According to ωB97M-V//r2SCAN+rVV10, the etch reaction ZnO(s) + 2 CF3COOH(g) → Zn(CF3COO)2(g) + H2O(g) of bulk solid ZnO (P63mc) (remark: only r2SCAN+rVV10 has a lab check's verdict) has a ΔE_rxn per atom removed (overall reaction) of 0.91 eV.
According to r2SCAN+rVV10, a freestanding (001)-oriented monoclinic ZrO2 (P21/c) thin film with a thickness of 6 cation layers (adsorbate: O as peroxide, atoms added per face per cell: 2, cell area: 27 Å²) (remark: not checked against measurements) has a vertical distance from cation layer 1 to cation layer 2, counted from the surface and averaged over the upper and lower faces of 2.640 Å, a vertical distance from cation layer 2 to cation layer 3, counted from the surface and averaged over the upper and lower faces of 2.646 Å and a vertical distance from cation layer 3 to cation layer 4, counted from the surface and averaged over the upper and lower faces of 2.643 Å.
At the a mean-field microkinetic model on optB88-vdW//rev-vdW-DF2 (worse than guessing on published processes) level, thermal atomic layer deposition of NiSi2 from sequential pulses of Ni(acac)2 and Si3H8 on the Si-terminated NiSi2(111) surface (doses: 10 Pa for 2 s then 100 Pa for 10 s, with 5 s purges, acac: acetylacetonate) (remark: this model missed its lab check; the model has no sink for the precursor's carbon, so any that stays limits growth; saturation is unsure, as dense layers rebuild the surface; no growth of NiSi2, with solid SiO2 favoured; that may be false, as this functional puts deposition too far uphill) shows a net growth per cycle of nickel at a deposition temperature of 200 °C of 0.00 atoms/nm², a net growth per cycle of silicon at a deposition temperature of 200 °C of 0.00 atoms/nm², a net growth per cycle of nickel at a deposition temperature of 300 °C of 0.00 atoms/nm², a net growth per cycle of silicon at a deposition temperature of 300 °C of 0.00 atoms/nm², a net growth per cycle of nickel at a deposition temperature of 400 °C of 0.00 atoms/nm² and a net growth per cycle of silicon at a deposition temperature of 400 °C of 0.00 atoms/nm².
According to rev-vdW-DF2, the reaction Al(iPr-amd)Cl* → AlCl* + iPr-amd* on Al/Ni-terminated NiAl(110) (iPr-amd: N,N'-diisopropylacetamidinate) (remark: this method missed its lab check; the saddle has no imaginary mode on a rigid slab; DFT didn't follow the whole path) has an ETS − EIS, with the adsorbed reactant as initial state of 1.00 eV.
At the ωB97M-V//r2SCAN+rVV10 level, HfCp(NMe2)3 adsorbed on Si(100)-(2×1), with one F on each dimer atom (coverage 0.85 per nm², intact) (remark: not checked against measurements; partly dissociated, with a bond stretched by over 18%; at best metastable, as a reacted form is lower in r2SCAN+rVV10) shows an E_ads (negative for stable adsorption) of -1.46 eV.
At the HSE06 on r2SCAN geometries level, an O atom (bonded to 3 Ga; 3.24 Å from the defect) at an O vacancy (charge 0; the missing O was bonded to 3 Ga; nearest metals Ga at 1.4 Å, Ga at 1.5 Å, Ga at 2.3 Å, Ga at 3.2 Å and Ga at 3.6 Å) in amorphous Ga2O3 (remark: such values missed their lab check; a learned potential made the glass) shows a ¹⁷O QCC (C_Q) of 5.68 MHz.
According to a collision-limit estimate on ωB97M(2)//PBE0-D3(BJ), the gas-phase reaction Y(nacnac)3 → Y(nacnac)2 + nacnac (nacnac: N,N'-dimethyl-2,4-pentanediiminato) (remark: not checked against measurements; the functionals disagree widely) has an upper limit of log10 k∞ (k∞ in s⁻¹) at 200 °C of -31.7, an upper limit of log10 k∞ (k∞ in s⁻¹) at 300 °C of -22.4 and an upper limit of log10 k∞ (k∞ in s⁻¹) at 400 °C of -15.9.
At the r2SCAN-D4//ωB97X-D3(BJ) level, the gas-phase dissociative ionization e⁻ + InCl2(SMe) → InCl(SMe)⁺ + Cl + 2 e⁻ (remark: not checked against measurements) shows a 0 K thermochemical threshold energy of 11.19 eV.